Relaxed structures from a DFT study of interstitial Ag at the Lomer edge dislocation in Ge (Fd-3m)

They can include metastable forms and reference structures, such as a clean host or a free molecule. Learned potentials proposed many of the starting structures, and made any amorphous part.

The defect in the dipole's cell (AgGe560, charge -1), relaxed in r2SCAN:
561
Lattice="19.962 -20.1924 -2.0262 19.9653 20.1924 1.9898 0 0 16.0607" pbc="T T T"
Ge 28.575 -6.265 -0.06
Ge 30.659 -4.748 -0.072
Ge 20.059 -18.035 -0.017
Ge 18.175 -16.555 -0.018
Ge 22.162 -16.588 -0.02
Ge 20.493 -12.274 -0.018
Ge 24.51 -12.261 -0.023
Ge 16.581 -12.23 -0.016
Ge 12.658 -12.104 -0.012
Ge 10.648 -10.775 -0.009
Ge 14.66 -10.778 -0.013
Ge 18.554 -10.806 -0.016
Ge 22.501 -10.819 -0.021
Ge 26.579 -10.833 -0.026
Ge 8.656 -6.779 -0.007
Ge 12.646 -6.779 -0.011
Ge 16.519 -6.616 -0.013
Ge 20.391 -6.494 -0.019
Ge 24.427 -6.442 -0.028
Ge 32.692 -6.314 -0.039
Ge 10.65 -5.479 -0.01
Ge 6.794 -5.269 -0.007
Ge 14.508 -5.271 -0.012
Ge 18.35 -5.059 -0.017
Ge 22.326 -5.027 -0.026
Ge 34.856 -4.964 -0.036
Ge 26.386 -4.925 -0.046
Ge 9.403 -1.313 -0.009
Ge 11.893 -1.314 -0.01
Ge 5.65 -0.82 -0.003
Ge 15.642 -0.819 -0.014
Ge 1.625 -0.744 -0.001
Ge 19.66 -0.74 -0.017
Ge 23.681 -0.676 -0.016
Ge 37.518 -0.695 -0.037
Ge 33.418 -0.571 -0.041
Ge 27.747 -0.513 -0.038
Ge 19.695 -19.444 1.989
Ge 22.344 -15.152 1.988
Ge 18.359 -15.138 1.99
Ge 20.397 -13.701 1.989
Ge 24.433 -13.728 1.985
Ge 16.51 -13.601 1.994
Ge 10.65 -9.437 1.998
Ge 14.663 -9.437 1.994
Ge 18.557 -9.41 1.992
Ge 22.503 -9.364 1.986
Ge 26.582 -9.318 1.976
Ge 30.612 -9.313 1.975
Ge 8.639 -8.11 2
Ge 12.66 -8.111 1.996
Ge 16.586 -7.988 1.994
Ge 20.484 -7.924 1.989
Ge 24.501 -7.907 1.982
Ge 28.593 -7.785 1.966
Ge 10.649 -4.177 1.998
Ge 6.878 -3.907 2
Ge 14.422 -3.908 1.996
Ge 18.168 -3.641 1.99
Ge 22.145 -3.597 1.985
Ge 26.251 -3.486 1.976
Ge 34.968 -3.498 1.972
Ge 30.62 -3.224 1.957
Ge 8.878 -2.601 1.998
Ge 12.421 -2.603 1.997
Ge 5.203 -2.219 2.003
Ge 16.095 -2.219 1.992
Ge 20.04 -2.15 1.988
Ge 24.053 -2.099 1.985
Ge 37.165 -2.112 1.971
Ge 28.213 -1.954 1.959
Ge 32.997 -1.973 1.972
Ge 8.282 1.975 2.003
Ge 13.01 1.974 1.997
Ge 4.117 2.116 2.006
Ge 17.172 2.117 1.992
Ge 21.184 2.166 1.991
Ge 25.116 2.241 1.995
Ge 36.07 2.213 1.972
Ge 28.824 2.59 1.976
Ge 32.371 2.567 1.967
Ge 10.645 3.246 2
Ge 6.311 3.501 2.003
Ge 14.978 3.5 1.997
Ge 19.086 3.608 1.993
Ge 23.05 3.665 1.993
Ge 26.821 3.9 1.982
Ge 34.373 3.88 1.972
Ge 30.606 4.154 1.974
Ge 8.627 7.836 2.002
Ge 12.674 7.829 2.003
Ge 16.766 7.905 2.007
Ge 20.752 7.943 2
Ge 24.669 7.982 1.989
Ge 28.602 8.093 1.984
Ge 10.653 9.342 2.004
Ge 14.708 9.316 2.017
Ge 18.751 9.38 2.001
Ge 22.698 9.4 1.99
Ge 26.599 9.419 1.986
Ge 24.75 13.579 1.985
Ge 16.855 13.732 1.997
Ge 20.88 13.698 1.991
Ge 22.917 15.133 1.987
Ge 18.945 15.157 1.989
Ge 20.059 -18.035 3.997
Ge 18.175 -16.556 3.997
Ge 22.162 -16.588 3.994
Ge 20.493 -12.272 3.997
Ge 24.511 -12.256 3.992
Ge 16.581 -12.23 4.004
Ge 12.658 -12.104 4.003
Ge 14.66 -10.778 4.002
Ge 18.554 -10.806 4.001
Ge 22.501 -10.816 3.994
Ge 26.58 -10.821 3.99
Ge 8.654 -6.778 4.007
Ge 12.646 -6.779 4.003
Ge 16.52 -6.615 4.001
Ge 20.393 -6.494 3.997
Ge 24.426 -6.444 3.993
Ge 28.56 -6.283 3.989
Ge 32.665 -6.299 3.985
Ge 10.649 -5.479 4.005
Ge 6.791 -5.269 4.007
Ge 14.509 -5.271 4.003
Ge 18.353 -5.06 3.999
Ge 22.331 -5.03 3.996
Ge 34.827 -4.954 3.983
Ge 26.394 -4.94 3.992
Ge 30.611 -4.751 3.987
Ge 9.404 -1.313 4.006
Ge 11.895 -1.314 4.005
Ge 5.646 -0.822 4.011
Ge 15.649 -0.822 4
Ge 1.618 -0.746 4.013
Ge 19.676 -0.745 3.998
Ge 23.708 -0.688 3.995
Ge 37.505 -0.694 3.979
Ge 27.811 -0.554 3.991
Ge 33.398 -0.56 3.983
Ge 7.872 0.556 4.009
Ge 13.422 0.557 4.002
Ge 3.772 0.696 4.013
Ge 17.522 0.698 3.998
Ge 21.556 0.755 3.994
Ge 25.577 0.834 3.993
Ge 35.625 0.818 3.981
Ge 29.351 1.305 3.988
Ge 31.847 1.294 3.987
Ge 10.646 4.782 4.008
Ge 6.443 4.965 4.011
Ge 14.85 4.961 4.005
Ge 18.914 5.034 4.002
Ge 22.876 5.078 3.994
Ge 34.465 5.24 3.985
Ge 26.743 5.26 3.991
Ge 30.611 5.452 3.987
Ge 8.598 6.319 4.01
Ge 12.695 6.315 4.009
Ge 16.831 6.446 4.009
Ge 20.844 6.507 3.996
Ge 24.732 6.606 3.992
Ge 28.615 6.757 3.989
Ge 32.605 6.755 3.986
Ge 14.694 10.846 4.005
Ge 18.755 10.835 4.001
Ge 22.702 10.796 3.994
Ge 26.601 10.762 3.991
Ge 24.677 12.209 3.992
Ge 16.761 12.277 4.003
Ge 20.774 12.273 3.997
Ge 12.688 12.374 4.002
Ge 19.118 16.592 3.998
Ge 23.097 16.551 3.995
Ge 21.221 18.038 3.995
Ge 19.701 -19.444 6.004
Ge 22.343 -15.152 6.001
Ge 18.358 -15.138 6.005
Ge 20.396 -13.701 6.003
Ge 24.433 -13.728 5.998
Ge 16.506 -13.604 6.014
Ge 10.649 -9.438 6.012
Ge 14.662 -9.435 6.008
Ge 18.558 -9.407 6.007
Ge 22.503 -9.364 6.003
Ge 26.582 -9.319 6.005
Ge 30.613 -9.314 5.999
Ge 8.637 -8.111 6.013
Ge 12.659 -8.111 6.01
Ge 16.586 -7.988 6.008
Ge 20.485 -7.922 6.006
Ge 24.502 -7.907 6.004
Ge 28.594 -7.786 6.012
Ge 10.649 -4.177 6.013
Ge 6.878 -3.907 6.014
Ge 14.423 -3.909 6.011
Ge 18.167 -3.642 6.007
Ge 22.144 -3.598 6.005
Ge 26.25 -3.485 6.006
Ge 34.969 -3.497 5.994
Ge 30.621 -3.224 6.018
Ge 8.878 -2.601 6.013
Ge 12.421 -2.604 6.012
Ge 5.203 -2.22 6.018
Ge 16.094 -2.218 6.009
Ge 20.04 -2.151 6.007
Ge 24.051 -2.098 6.007
Ge 37.165 -2.113 5.987
Ge 28.212 -1.954 6.022
Ge 32.997 -1.973 5.994
Ge 8.281 1.974 6.016
Ge 13.01 1.972 6.009
Ge 4.116 2.116 6.02
Ge 17.173 2.115 6.004
Ge 21.187 2.16 5.999
Ge 25.116 2.241 5.99
Ge 36.07 2.213 5.99
Ge 28.825 2.589 6
Ge 32.372 2.567 6.007
Ge 10.644 3.244 6.013
Ge 6.311 3.501 6.016
Ge 14.979 3.498 6.009
Ge 19.092 3.6 6.004
Ge 23.051 3.664 5.995
Ge 26.822 3.899 5.998
Ge 34.373 3.88 5.998
Ge 30.606 4.154 6
Ge 8.626 7.844 6.014
Ge 12.669 7.842 6.011
Ge 16.754 7.92 6.007
Ge 20.749 7.942 5.993
Ge 24.667 7.982 5.996
Ge 28.602 8.093 5.995
Ge 14.691 9.346 6.01
Ge 10.647 9.36 6.012
Ge 18.747 9.382 5.999
Ge 22.695 9.4 5.998
Ge 26.598 9.419 5.996
Ge 30.613 9.417 5.994
Ge 24.745 13.581 5.998
Ge 16.836 13.743 6.009
Ge 20.87 13.701 6.004
Ge 22.91 15.133 6.002
Ge 18.93 15.159 6.005
Ge 20.059 -18.033 8.011
Ge 18.173 -16.555 8.011
Ge 22.162 -16.587 8.008
Ge 20.492 -12.274 8.012
Ge 24.51 -12.261 8.007
Ge 16.582 -12.226 8.017
Ge 12.657 -12.1 8.018
Ge 14.66 -10.776 8.016
Ge 18.555 -10.804 8.015
Ge 22.501 -10.82 8.009
Ge 26.579 -10.833 8.007
Ge 8.655 -6.78 8.021
Ge 12.646 -6.78 8.018
Ge 16.519 -6.616 8.016
Ge 20.391 -6.494 8.013
Ge 24.427 -6.442 8.013
Ge 28.575 -6.265 8.037
Ge 32.693 -6.316 8.01
Ge 10.649 -5.48 8.02
Ge 6.793 -5.27 8.021
Ge 14.508 -5.271 8.018
Ge 18.349 -5.059 8.016
Ge 22.327 -5.027 8.017
Ge 34.858 -4.967 7.998
Ge 26.385 -4.924 8.029
Ge 30.66 -4.749 8.047
Ge 9.403 -1.313 8.02
Ge 11.893 -1.315 8.02
Ge 5.65 -0.821 8.025
Ge 15.641 -0.82 8.015
Ge 1.625 -0.745 8.027
Ge 19.661 -0.741 8.012
Ge 23.682 -0.677 8.01
Ge 37.518 -0.696 7.995
Ge 33.418 -0.571 8.006
Ge 27.747 -0.512 8.019
Ge 7.874 0.557 8.023
Ge 13.416 0.558 8.017
Ge 3.776 0.697 8.027
Ge 17.511 0.702 8.012
Ge 21.537 0.762 8.011
Ge 35.633 0.814 7.997
Ge 25.533 0.868 8.003
Ge 29.336 1.305 8.017
Ge 31.839 1.271 8.017
Ge 10.645 4.783 8.018
Ge 6.442 4.966 8.023
Ge 14.845 4.963 8.012
Ge 18.909 5.036 8.004
Ge 22.849 5.107 7.98
Ge 34.458 5.237 8.01
Ge 26.737 5.27 7.999
Ge 30.606 5.458 8.006
Ge 8.597 6.319 8.019
Ge 12.693 6.316 8.013
Ge 16.828 6.445 8.006
Ge 20.827 6.525 7.994
Ge 24.725 6.613 8.001
Ge 28.611 6.764 8.003
Ge 32.603 6.758 8.002
Ge 14.695 10.845 8.016
Ge 18.76 10.825 8.009
Ge 22.701 10.793 8.005
Ge 26.6 10.759 8.004
Ge 24.676 12.207 8.004
Ge 16.764 12.271 8.011
Ge 20.775 12.271 8.008
Ge 12.688 12.373 8.021
Ge 19.118 16.592 8.013
Ge 23.097 16.551 8.01
Ge 21.221 18.038 8.01
Ge 19.709 -19.441 10.019
Ge 22.342 -15.154 10.017
Ge 18.357 -15.139 10.021
Ge 20.395 -13.702 10.019
Ge 24.431 -13.732 10.014
Ge 16.508 -13.601 10.024
Ge 10.65 -9.437 10.027
Ge 14.663 -9.435 10.024
Ge 18.559 -9.407 10.022
Ge 22.504 -9.368 10.016
Ge 26.588 -9.328 10.015
Ge 30.63 -9.34 10.007
Ge 8.639 -8.111 10.029
Ge 12.66 -8.111 10.026
Ge 16.587 -7.988 10.024
Ge 20.487 -7.924 10.02
Ge 24.506 -7.916 10.016
Ge 28.61 -7.812 10.024
Ge 10.648 -4.178 10.028
Ge 6.884 -3.91 10.029
Ge 14.413 -3.91 10.026
Ge 18.142 -3.641 10.022
Ge 22.089 -3.592 10.024
Ge 26.105 -3.47 10.034
Ge 35.099 -3.526 10.009
Ge 8.879 -2.601 10.028
Ge 12.416 -2.603 10.028
Ge 5.216 -2.219 10.033
Ge 16.076 -2.217 10.025
Ge 20 -2.142 10.025
Ge 23.965 -2.084 10.029
Ge 37.238 -2.12 10.006
Ge 33.175 -2.018 10.016
Ge 8.281 1.975 10.03
Ge 13.003 1.975 10.024
Ge 4.117 2.117 10.034
Ge 17.156 2.122 10.017
Ge 21.162 2.177 10.013
Ge 36.068 2.214 10.003
Ge 25.027 2.33 9.958
Ge 28.804 2.606 10.018
Ge 32.345 2.551 10.033
Ge 10.642 3.247 10.027
Ge 6.311 3.502 10.03
Ge 14.969 3.503 10.021
Ge 19.069 3.611 10.018
Ge 22.992 3.723 9.985
Ge 26.8 3.914 10.008
Ge 34.355 3.867 10.019
Ge 30.594 4.157 10.016
Ge 8.627 7.835 10.028
Ge 12.675 7.828 10.022
Ge 16.767 7.902 10.01
Ge 20.757 7.934 10.011
Ge 24.666 7.981 10.01
Ge 28.598 8.095 10.011
Ge 10.653 9.342 10.023
Ge 14.71 9.314 10.004
Ge 18.754 9.374 10.014
Ge 22.696 9.399 10.012
Ge 26.595 9.42 10.011
Ge 30.611 9.418 10.009
Ge 24.75 13.577 10.012
Ge 16.858 13.73 10.019
Ge 20.881 13.696 10.017
Ge 22.917 15.132 10.017
Ge 18.946 15.156 10.02
Ge 30.984 -3.343 10.125
Ge 27.861 -1.778 10.128
Ge 20.059 -18.034 12.028
Ge 18.173 -16.555 12.029
Ge 22.162 -16.588 12.025
Ge 20.492 -12.274 12.027
Ge 24.509 -12.264 12.022
Ge 16.582 -12.226 12.03
Ge 12.657 -12.1 12.034
Ge 14.66 -10.776 12.032
Ge 18.556 -10.804 12.03
Ge 22.502 -10.821 12.024
Ge 26.579 -10.837 12.021
Ge 8.659 -6.781 12.038
Ge 12.648 -6.78 12.034
Ge 16.52 -6.616 12.032
Ge 20.394 -6.496 12.027
Ge 24.44 -6.452 12.023
Ge 32.85 -6.517 12.015
Ge 28.651 -6.281 12.02
Ge 10.652 -5.48 12.036
Ge 6.8 -5.27 12.038
Ge 14.509 -5.271 12.033
Ge 18.35 -5.059 12.03
Ge 22.33 -5.031 12.026
Ge 30.92 -5.001 12.018
Ge 34.906 -4.998 12.012
Ge 26.401 -4.936 12.022
Ag 29.578 -2.281 12.021
Ge 9.4 -1.314 12.036
Ge 11.888 -1.314 12.035
Ge 5.654 -0.819 12.041
Ge 15.625 -0.816 12.031
Ge 1.632 -0.742 12.043
Ge 19.623 -0.73 12.027
Ge 37.533 -0.691 12.009
Ge 23.618 -0.645 12.028
Ge 33.45 -0.569 12.012
Ge 27.355 -0.298 12.022
Ge 7.875 0.559 12.039
Ge 13.407 0.561 12.033
Ge 3.78 0.698 12.043
Ge 17.487 0.71 12.028
Ge 21.49 0.773 12.027
Ge 35.646 0.819 12.011
Ge 25.307 1.074 12.024
Ge 31.787 1.216 12.017
Ge 29.241 1.273 12.018
Ge 10.645 4.781 12.036
Ge 6.443 4.964 12.039
Ge 14.845 4.961 12.03
Ge 18.905 5.041 12.027
Ge 22.858 5.096 12.023
Ge 34.46 5.244 12.015
Ge 26.729 5.27 12.02
Ge 30.603 5.467 12.017
Ge 8.598 6.316 12.037
Ge 12.695 6.313 12.032
Ge 16.821 6.452 12.029
Ge 20.833 6.519 12.025
Ge 24.721 6.617 12.021
Ge 28.605 6.765 12.019
Ge 32.602 6.761 12.016
Ge 14.738 10.792 12.006
Ge 18.774 10.818 12.024
Ge 22.708 10.79 12.021
Ge 26.602 10.758 12.02
Ge 24.681 12.207 12.021
Ge 12.747 12.286 11.996
Ge 16.781 12.259 12.024
Ge 20.784 12.268 12.024
Ge 23.119 16.549 12.025
Ge 19.172 16.585 12.029
Ge 21.253 18.038 12.025
Ge 30.986 -3.344 13.91
Ge 27.863 -1.779 13.914
Ge 19.701 -19.444 14.036
Ge 22.342 -15.153 14.033
Ge 18.358 -15.138 14.036
Ge 20.396 -13.701 14.034
Ge 24.432 -13.731 14.03
Ge 16.506 -13.604 14.035
Ge 10.65 -9.438 14.044
Ge 14.663 -9.436 14.041
Ge 18.559 -9.408 14.038
Ge 22.505 -9.368 14.032
Ge 26.588 -9.328 14.026
Ge 30.63 -9.34 14.028
Ge 8.64 -8.111 14.046
Ge 12.66 -8.111 14.042
Ge 16.586 -7.988 14.04
Ge 20.487 -7.925 14.036
Ge 24.506 -7.916 14.031
Ge 28.61 -7.812 14.015
Ge 10.648 -4.177 14.043
Ge 6.884 -3.909 14.046
Ge 14.414 -3.909 14.041
Ge 18.143 -3.641 14.037
Ge 22.089 -3.592 14.027
Ge 26.107 -3.469 14.011
Ge 35.1 -3.524 14.015
Ge 8.88 -2.601 14.044
Ge 12.416 -2.602 14.042
Ge 5.216 -2.218 14.049
Ge 16.077 -2.215 14.038
Ge 20.001 -2.142 14.03
Ge 23.965 -2.082 14.027
Ge 37.239 -2.12 14.012
Ge 33.177 -2.018 14.008
Ge 8.281 1.975 14.048
Ge 13.003 1.975 14.042
Ge 17.155 2.123 14.038
Ge 21.161 2.178 14.039
Ge 36.068 2.214 14.02
Ge 28.803 2.605 14.018
Ge 32.343 2.551 14.001
Ge 10.642 3.246 14.045
Ge 6.311 3.501 14.047
Ge 14.968 3.504 14.042
Ge 19.067 3.613 14.039
Ge 26.799 3.915 14.033
Ge 34.355 3.867 14.012
Ge 30.593 4.157 14.018
Ge 8.628 7.834 14.046
Ge 12.679 7.824 14.043
Ge 16.762 7.912 14.039
Ge 20.756 7.935 14.036
Ge 24.665 7.982 14.032
Ge 28.598 8.095 14.028
Ge 10.659 9.335 14.044
Ge 14.702 9.329 14.042
Ge 18.754 9.377 14.037
Ge 22.696 9.401 14.032
Ge 26.595 9.42 14.03
Ge 30.611 9.419 14.025
Ge 24.758 13.576 14.029
Ge 16.896 13.714 14.038
Ge 20.899 13.69 14.035
Ge 22.93 15.131 14.032
Ge 18.972 15.15 14.035
Ge 4.117 2.117 14.051
Ge 25.025 2.33 14.089
Ge 22.991 3.724 14.064
Ge 13.417 0.559 16.049
Ge 17.511 0.704 16.043
Ge 21.534 0.766 16.043
Ge 35.633 0.814 16.026
Ge 25.532 0.869 16.043
Ge 29.335 1.306 16.019
Ge 31.838 1.27 16.017
Ge 18.905 5.042 16.048
Ge 34.458 5.238 16.021
Ge 26.736 5.271 16.041
Ge 30.606 5.459 16.029
Ge 24.724 6.615 16.042
Ge 28.61 6.764 16.036
Ge 32.603 6.758 16.029
Ge 18.772 10.82 16.05
Ge 22.708 10.791 16.042
Ge 26.603 10.759 16.039
Ge 24.681 12.207 16.039
Ge 20.784 12.269 16.044
Ge 23.119 16.55 16.04
Ge 19.173 16.586 16.042
Ge 21.253 18.038 16.04
Ge 7.874 0.558 16.056
Ge 3.776 0.697 16.059
Ge 10.646 4.782 16.053
Ge 6.443 4.964 16.056
Ge 14.846 4.962 16.051
Ge 22.849 5.109 16.068
Ge 8.598 6.317 16.054
Ge 12.695 6.313 16.055
Ge 16.822 6.453 16.051
Ge 20.826 6.528 16.057
Ge 14.736 10.795 16.076
Ge 12.745 12.289 16.088
Ge 16.781 12.261 16.052
